DFT results

rhombohedral GaS₃Y (R3m) | r²SCAN+rVV10 | average in-plane me*: 0.20 m₀
trigonal Ge₂HI (P3m1) | r²SCAN+rVV10 | average in-plane me*: 0.04 m₀
LaMgAsI2 (P2/m) | r²SCAN+rVV10 | average in-plane me*: 0.54 m₀